Calculated properties

Cs2CdPbO4 in P2/m was studied in PBEsol, where its electron effective mass equals 0.33 m_e.
Within HSE06, the (110) surface of GdCu in Pm-3m (9.7 Å film) is found to have a work function of 3.1 eV.
Within vdW-DF2, V2RhPd2 in I4/mmm is found to have a computed band gap of 0.0 eV.
Hafnium substituting for titanium (next to 12 Co, 2 Ta and 2 Ti) in Ti2TaMoCo8 in Pmm2, orthorhombic (1 of 4 replaced) was studied in vdW-DF2 (remark: doubtful: it includes the strain energy of another functional's geometry), where its substitution energy equals -0.2 eV.
Neutral iridium on the chromium site (site 2 of 2) in CrIr2 in P-62m, hexagonal (27-atom simulation cell, Cr-rich chemical potentials) was studied in HSE06 (remark: doubtful: it includes the strain energy of another functional's geometry), where its formation energy equals -1.0 eV.
YPdGa2(010) surface in Cmcm, orthorhombic (film thickness 10.0 Å) was studied in PET-MAD-S 1.6 (machine-learned potential), where its surface energy equals 1.2 J/m2.
ordered In0.2Al0.8P0.2As0.8(010) surface in Cm, monoclinic (film thickness 8.1 Å) was studied in LDA, where its electron affinity equals 4.2 eV.
Within r²SCAN, V2Al3(001) surface in P4132, cubic (film thickness 10.0 Å) is found to have a mean distance to the nearest neighbour of 2.547 Å, a distance between the film's outermost nuclei of 9.160 Å and a shortest distance between two atoms of 2.308 Å.
Within HLE16, the (110) surface of beta-Co2As2O7 in C2/m (5.0 Å film) is found to have an ionization potential of 8.2 eV.
Within PBEsol, LaScSe2 in R-3m, rhombohedral is found to have a density of states within about 0.2 eV of the Fermi level of 0.576 states/eV per atom and a mean Fermi velocity of 5.552 10⁵ m/s.
Within rev-vdW-DF2, a nanosheet of MnBr2 in P63mc, hexagonal (2 layers thick) is found to have a largest spin moment on one atom of 4.405 μB, a magnetocrystalline anisotropy (positive for an easy axis) of 0.016 meV/atom, a magnetocrystalline anisotropy per area of the film (positive for an easy axis) of 0.122 mJ/m² and an orbital moment of the most magnetic element of 0.011 μB.
Cu2HgSiSeTe3(010) surface in Cm, monoclinic (film thickness 12.8 Å) was studied in r²SCAN, where its mean distance to the nearest neighbour equals 2.484 Å, its distance between the film's outermost nuclei equals 12.91 Å and its shortest distance between two atoms equals 2.337 Å.
Gallium substituting for nickel (site 1 of 2) in alpha-NiMoO4 (1 of 4 replaced) was studied in PBEsol+U, where its net spin moment of the cell equals 5 μB and its largest spin moment on one atom equals 1.630 μB.
Fe3CoNi(110) surface in P4mm, tetragonal (film thickness 6.9 Å) was studied in HISS, where its magnetic moment equals 2.4 μB/atom.
A neutral missing germanium atom in Mn2Ni3Ge in R-3m, rhombohedral (cell size N_atoms = 24) was studied in PBEsol+DMFT, where its largest lasting moment of a d shell in the paramagnet equals 3.781 μB and its largest instantaneous moment of a d shell equals 3.891 μB.
Within PET-OMat-S (machine-learned potential), CuCdGaS3 in Cm, monoclinic is found to have a shear modulus (Hill average) of 26.20 GPa, a Young's modulus (Hill average) of 69.08 GPa, a Poisson's ratio (Hill average) of 0.318, a longitudinal speed of sound in a polycrystal of 4.701 km/s, a transverse speed of sound in a polycrystal of 2.426 km/s and an elastic Debye temperature of 291.9 K.
Carbon substituting for phosphorus in ordered AlP0.25As0.25Sb0.5 in Amm2, orthorhombic (1 of 4 replaced) was studied in MACE-MPA-0 (machine-learned potential), where its substitution energy equals 2.0 eV.
Within LDA, Bi substituting for Mo (next to 6 S) in TiMoS3Te in P3m1 (1 in 6) (remark: doubtful: it includes the strain energy of another functional's geometry) is found to have a substitution energy of 4.1 eV.
Within vdW-DF2, ScGaAl2O6(10-10) surface in P-3m1, trigonal (film thickness 5.4 Å) is found to have an electron affinity of 4.5 eV.
In5AlAs6 in R3, rhombohedral was studied in HSE06, where its computed widest gap near the Fermi level equals 0.781 eV and its computed gap between filled and empty levels equals 0.781 eV.
Within r²SCAN, InGa5P2As4 in Pm is found to have a density of 5.015 g/cm³, a mean distance to the nearest neighbour of 2.422 Å, a lattice constant a of 6.947 Å, a lattice constant b of 4.003 Å, a lattice constant c of 9.825 Å and a β of the conventional cell of 90.02 °.
A neutral In vacancy (next to 2 N and 2 P) in In2Al2N3P in Pm (under -2.4% of biaxial strain in the (001) plane (on the ordered crystal's own axes), 32-atom cell, from the pure elements) was studied in r²SCAN (remark: doubtful: it includes the strain energy of another functional's geometry), where its formation energy equals -1.4 eV.
Neutral palladium on the scandium site (site 1 of 3) in Sc5PdNi4 in P4/mmm, tetragonal (cell size N_atoms = 40) was studied in r²SCAN, where its density of states within about 0.4 eV of the Fermi level equals 0.637 states/eV per atom.
Ba7Sr4Ca(10-10) surface in P-3m1, trigonal (film thickness 11.7 Å) was studied in r²SCAN, where its surface energy equals 0.4 J/m2.
Mg substituting for Al in Ta3AlC2 in P63/mmc (12.5% Mg) was studied in r²SCAN, where its lattice constant a equals 3.091 Å, its lattice constant c equals 19.27 Å, its mean distance from the doped site to its 12 nearest neighbours equals 2.999 Å and its change in volume per atom equals 0.636 %.
Within PET-OMat-S (machine-learned potential), a neutral missing silver atom (next to 9 Ag and 3 Cu) in Ag2CuAl2 in R3m, rhombohedral (35-atom cell, chemical potentials of the pure elements) is found to have a formation energy of 1.0 eV.
Rhodium substituting for niobium in Nb3Se4 in P63/m, hexagonal (1 of 12 replaced) was studied in HSE06, where its substitution energy equals 1.7 eV.
Within HSE06, GaB3N4 in P-43m, cubic is found to have a volume of 7 Å³/atom.
Within r²SCAN, silicon substituting for gallium (next to 1 P and 3 Sb) in Ga4Al2P3Sb3 in Pm, monoclinic (1 of 8 replaced) is found to have a computed widest gap near the Fermi level of 0.293 eV and a computed gap between filled and empty levels of 0.000 eV.
Cd4FeOSe4 in I-4, tetragonal was studied in LDA, where its density of states within about 0.2 eV of the Fermi level equals 0.477 states/eV per atom, its spin polarisation near the Fermi level equals -97.31 % and its largest spin moment on one atom equals 3.476 μB.
Within HSE06, IrPdCoNiSi2 in Pmm2, orthorhombic is found to have a volume of 12 Å³/atom.
ordered Mg0.5Hg0.5S(010) surface in Cm, monoclinic (film thickness 8.2 Å) was studied in HSE06, where its mean distance to the nearest neighbour equals 2.421 Å, its distance between the film's outermost nuclei equals 6.620 Å and its shortest distance between two atoms equals 2.373 Å.